We ran r2SCAN on HSE06 geometries on the F_O-Nb_Hf associate in monoclinic hafnium oxide (space group P2₁/c) (charge -1, spin 1/2, on the O site with 3 Hf at a mean 2.08 Å, about C1 symmetry, nucleus: Hf with 7 O at 2.05 to 2.26 Å, 5.69 Å from the atom with the most spin) (remark: hardly checked against measurements for such a metal; this charge is never the stable one; the isotropic part lacks core polarization) and found that its isotropic hyperfine coupling constant of ¹⁷⁷Hf is -4.73 MHz and its axial part (A∥ − A_iso)/2 of the ¹⁷⁷Hf hyperfine tensor is 0.18 MHz.